First-principles data

Formula & Symmetry & Case & Functional & Remark & Result \\
\hline
NbOs & #221 & - & r²SCAN & - & magnetic moment per atom 0.00 μ_B/atom \\
NbV2Co3Sb3 & Imm2 & - & PBE & - & magnetic moment per atom 0.33 μ_B/atom \\
V$_{5}$Ge$_{3}$ & #140 & - & r²SCAN & - & bulk elastic modulus 144 GPa \\
EuGa2 & P6/mmm & - & PBE & - & magnetic moment per atom 2.32 μ_B/atom \\
U$_{2}$BC & #12 & - & r²SCAN & - & volume 13.9 Å^3/atom \\
CsMn$_{2}$Sb$_{2}$ & #164 & - & r²SCAN & - & highest magnetic moment on any atom 4.12 μB; J$_{s}$ 0.00 T; spin polarization ratio at the Fermi energy (absolute value) 0.0 %; lowest energy among non-FM spin configurations, referenced to FM -65 meV per magnetic atom \\
Tl$_{2}$PbCdSe$_{4}$ & #5 & - & r2SCAN+rVV10 & - & density ρ 8.01 g/cm³; energy relative to competing phases 57 meV/atom; cohesive energy 2.97 eV/atom \\
TlLuO$_{2}$ & #166 & - & HSE06 & - & calculated bandgap 1.95 eV \\
CeMoO$_{3}$ & #161 & - & r2SCAN+U & - & volume 13.4 Å^3/atom \\
Ca$_{3}$Al$_{2}$N$_{4}$ & #15 & - & PBE & - & magnetic moment per atom 0.00 μ_B/atom \\
BaEuCd2 & Fm-3m & - & r²SCAN & - & density ρ 6.26 g/cm³; cohesive energy 1.92 eV/atom; Fermi-level density of states 0.675 per eV per atom \\
kesterite-type Cu$_{2}$MnSnSe$_{4}$ & - & - & r2SCAN+rVV10 & - & magnetic moment per atom 0.00 μ_B/atom \\
Sr2FeSbO6 & I4/m & transition: Néel & r2SCAN+U fit to orders & - & Curie-Weiss temperature from energy mapping -252 K; magnon bandwidth W from a fit to the energies of magnetic configurations 18 meV; magnon speed from a fit to the energies of magnetic configurations 10.8 km/s \\
MoSi$_{2}$O$_{5}$(AsO$_{4}$) & #37 & - & r2SCAN+U & the magnetic order is undecided & magnetic moment per atom 0.00 μ_B/atom \\
Li2Pt(OH)6 & P-3 & - & r2SCAN+D4 & - & density ρ 4.70 g/cm³; energy relative to competing phases -2 meV/atom \\
NaCrVF$_{6}$ & #149 & - & r2SCAN+U & - & highest magnetic moment on any atom 2.39 μB; J$_{s}$ 0.00 T; lowest energy among non-FM spin configurations, referenced to FM -10.8 meV per magnetic atom \\
Pb$_{3}$Al$_{2}$O$_{5}$Cl$_{2}$ & #199 & - & HSE06 & - & calculated bandgap 3.81 eV \\
La2Mn6O9 & R-3 & - & r2SCAN+U & - & density ρ 5.55 g/cm³; energy relative to competing phases 150 meV/atom \\
Rb$_{2}$AgRhF$_{6}$ & #225 & - & r²SCAN & - & magnetic moment per atom 0.00 μ_B/atom \\
LiSrN & P42/mmc & - & AFQMC on cohesion (with the RPA's size correction) & - & E$_{coh}$ (AFQMC) 3.30 eV/atom; ratio of the correlation contribution to the total cohesive energy 53 % \\
TlSnSbSe$_{3}$ & #173 & - & Slack's formula on r2SCAN+rVV10's elastic constants & - & lattice thermal conductivity estimated with the Slack equation at 300 K 0.4 W/(m·K) \\
Sr$_{2}$Lu$_{6}$O$_{11}$ & #12 & - & r²SCAN & - & density ρ 8.59 g/cm³; energy relative to competing phases 52 meV/atom; cohesive energy 6.84 eV/atom \\
MnBr2·2H2O & C2/m & - & r2SCAN+U+rVV10 & - & calculated smallest direct band-gap energy E$_{g}$,dir 4.01 eV \\
MgCr$_{7}$Rh$_{2}$ & #123 & - & r²SCAN & - & density ρ 7.31 g/cm³; energy relative to competing phases 43 meV/atom; cohesive energy 3.78 eV/atom; Fermi-level density of states 0.41 per eV per atom \\